Simulation summary

With r2SCAN+rVV10, we obtain for Y-doped t-ZrO₂ (P42/nmc, 12.5% cation substitution, 3.12% of O sites vacant for charge compensation, dopants filling successive cation planes normal to the polar-phase c axis) (variable-cell relaxation to zero stress, Zr₂₈Y₄O₆₂ supercell) (remark: not checked against measurements; the tetragonal cell is distorted, and is tetragonal only on average; the atoms moved further after the cell was relaxed, which leaves some stress) a theoretical band gap (counting any defect levels) of 4.45 eV.

Calculations on (In, Ta) co-doped monoclinic ZrO₂ (P21/c) with 12.5% In and 12.5% Ta on the cation sites (stress-free, Zr₂₄In₄Ta₄O₆₄ SQS supercell, one configuration) with DFT (LDA) (remark: not checked against measurements) yield a theoretical band gap (counting any defect levels) of 3.29 eV.